According to RPBE//r2SCAN+rVV10, the etch step (*N)2(*NH)ZrF + HF(g) → (*N)2ZrF2···*NH2 (HF adding across the Zr-N back bond (to *NH); Zr in place of the reacting Si atom; the site also has a dative bond to *NH) on (0001)-oriented β-Si3N4 covered by NH2 and NH species at respective areal densities of 6.0 and 6.0 per nm² (1.50 nm² cell) (remark: not checked against measurements) has an adsorption energy before reaction (negative if bound) of -0.41 eV and a reaction energy (from the separated reactants to the product) of -1.05 eV.

According to rev-vdW-DF2//r2SCAN+rVV10, the reaction O-SiH3* + tBuOH → O-SiH2(OtBu)* + H2 (co-reactant's ligand exchange; following O-H* + SiH3(NiPr2) → O-SiH3* + HNiPr2; the grafted Si is bonded to one O of the surface) on hydroxylated α-cristobalite SiO2(101) (single silanols, 4.9 OH/nm²) (1.63 nm² cell) (remark: not checked against measurements) has an adsorption energy before reaction (negative if bound) of -0.92 eV, a reaction energy (from the separated reactants to the separated products) of -1.33 eV, a reaction energy (from the separated reactants to the adsorbed products, before desorption) of -1.38 eV and a desorption energy of the gaseous product of 0.05 eV.